Calculated properties

Sr2ClF3 [Pn-3m]
functional: PBEsol
remark: doubtful: the cell and its end members may not have kept one structure
energy relative to the composition-weighted average of SrF2 and SrCl2 in their Fm-3m forms: 195.9 meV per atom